Computed values

crystal & space group & case & functional & median mean free path of heat carriers [nm] & thermal-conductivity-weighted median phonon group velocity [km s⁻¹] & median phonon lifetime (heat-carrying modes) [ps] \\
\hline
Nb3O6Zr & R-3, #148 & 300 K & r²SCAN & 120 & 3.6 & 28 \\